crystal; space group; functional; remark; energy of mixing from LiGaI4 and LiAlI4 in the P-4m2 structure [meV/atom]
ordered LiAl₀.₅Ga₀.₅I₄; I4̄2m, No. 121; rev-vdW-DF2; doubtful: the cell and its end members may not have kept one structure; -4.085